With r2SCAN, we obtain for CuInHfSeS2 in Cmcm a calculated minimum direct band gap of 0.87 eV and a calculated fundamental gap including spin–orbit effects of 0.78 eV.
Calculations on CoInF5 in C2/c with HSE06 yield a calculated minimum direct band gap of 3.81 eV.
Calculations on La3BiTe3 in R-3 with HSE06 yield a calculated minimum direct band gap of 0.91 eV, a calculated fundamental gap including spin–orbit effects of 0.49 eV and a calculated spin-orbit-corrected direct band-gap energy of 0.50 eV.
Calculations on BaCo4Sb2O12 in I4/m with HSE06 yield a calculated minimum direct band gap of 3.75 eV and a calculated fundamental gap including spin–orbit effects of 3.72 eV.
Calculations on Ba3In2(HPO3)6 in R-3 with HSE06 yield a calculated minimum direct band gap of 7.10 eV and a calculated fundamental gap including spin–orbit effects of 6.94 eV.
With HSE06, we obtain for CeCoCl6 in P-1 a calculated minimum direct band gap of 2.59 eV.
Calculations on TlCaMnCl6 in P-3 with r²SCAN+U+rVV10 yield a calculated minimum direct band gap of 1.15 eV and a calculated fundamental gap including spin–orbit effects of 1.05 eV.
Calculations on C10H21NO7Zn in P-1 with r²SCAN+rVV10 yield a calculated minimum direct band gap of 5.35 eV.
With HSE06, we obtain for BaMgB2O5 in C2 a calculated minimum direct band gap of 6.52 eV and a calculated fundamental gap including spin–orbit effects of 6.16 eV.
Experiment gives Mg2SiO4 (forsterite, Pnma) a band gap of 8.4 eV (single crystal). With GW (G0W0 from r²SCAN), we obtain for ringwoodite (Mg2SiO4) a calculated minimum direct band gap of 8.66 eV, a Z factor at the valence band edge of 0.82 and a quasiparticle weight at the conduction band minimum of 0.86.
With HSE06, we obtain for GaAm2SbO7 in Imma a calculated minimum direct band gap of 2.21 eV.
With HSE06, we obtain for Ba2LaSbO6 in C2/m a calculated minimum direct band gap of 5.83 eV, a calculated fundamental gap including spin–orbit effects of 5.81 eV and a calculated spin-orbit-corrected direct band-gap energy of 5.83 eV.
With HSE06, we obtain for BaBeF4 in Pnma a calculated minimum direct band gap of 10.07 eV and a calculated fundamental gap including spin–orbit effects of 10.05 eV.
Calculations on Cs2RbVBr6 in Fm-3m with HSE06 yield a calculated minimum direct band gap of 2.92 eV.
Calculations on CuNiPuO6 in P42nm with HSE06 yield a calculated minimum direct band gap of 0.99 eV.
Calculations on PbMn2SnO8 in Cmmm with HSE06 yield a calculated minimum direct band gap of 2.03 eV and a calculated fundamental gap including spin–orbit effects of 1.84 eV.
With HSE06, we obtain for Sr(AsF6)F in P-1 a calculated minimum direct band gap of 6.98 eV and a calculated fundamental gap including spin–orbit effects of 6.98 eV.
Calculations on C6H6AgN3O4 in P21/c with HSE06 yield a calculated minimum direct band gap of 4.88 eV and a calculated fundamental gap including spin–orbit effects of 4.85 eV.
Calculations on Ca4IrO6 in R-3c with HSE06 yield a calculated minimum direct band gap of 1.34 eV.
Calculations on Ba2YV3O11 in P21/c with HSE06 yield a calculated minimum direct band gap of 5.07 eV and a calculated fundamental gap including spin–orbit effects of 5.07 eV.
Calculations on PaNpO4 in P4/mmm with HSE06 yield a calculated minimum direct band gap of 0.52 eV.
With HSE06, we obtain for RbAu2P in Cmcm a calculated minimum direct band gap of 1.66 eV, a calculated fundamental gap including spin–orbit effects of 1.61 eV and a calculated spin-orbit-corrected direct band-gap energy of 1.63 eV.
Calculations on ZrGeTe3Se in Cmc21 with HSE06 yield a calculated minimum direct band gap of 0.71 eV, a calculated fundamental gap including spin–orbit effects of 0.52 eV and a calculated spin-orbit-corrected direct band-gap energy of 0.62 eV.
With GW (G0W0 from r²SCAN), we obtain for K2PtH4 in P42/mnm a calculated minimum direct band gap of 5.80 eV, a Z factor at the valence band edge of 0.78, a quasiparticle weight at the conduction band minimum of 0.84, a calculated fundamental gap including spin–orbit effects of 5.46 eV and a calculated spin-orbit-corrected direct band-gap energy of 5.48 eV.